KRbAl₂As₂O [P1̄] / mBEEF (remark: doubtful: it includes the strain energy of another functional's geometry) / mixing enthalpy with respect to C2/m Rb₂Al₂As₂O and C2/m K₂Al₂As₂O: 2.710 meV per atom